First-principles data

crystal & symmetry & system & method & result \\
\hline
CoCu3 & Cmmm & +3% uniaxial strain along [100], other dimensions held & PBEsol & average nearest-neighbour interatomic distance 2.452 Å; distance from copper to the closest atom in its first coordination shell 2.452 Å; longest Cu–neighbour distance in the first coordination sphere 2.602 Å \\
MgZnO2 & P3m1 & +3% uniaxial strain along [11-20], other dimensions held & PBEsol & average nearest-neighbour interatomic distance 1.992 Å; distance from zinc to the closest atom in its first coordination shell 1.996 Å; longest Zn–neighbour distance in the first coordination sphere 2.005 Å \\
rhombohedral W$_{2}$Ba$_{3}$O$_{9}$ & R-3c & +2.25% shear strain between [1-100] and [0001] & LDA & average nearest-neighbour interatomic distance 2.075 Å; distance from oxygen to the closest atom in its first coordination shell 1.816 Å; longest O–neighbour distance in the first coordination sphere 2.075 Å \\
orthorhombic cadmium selenate & Cmcm & on the lattice of MgSeO4 & PBE & average nearest-neighbour interatomic distance 1.744 Å; mean bond length between the Cd site and its 6 nearest neighbours 2.229 Å \\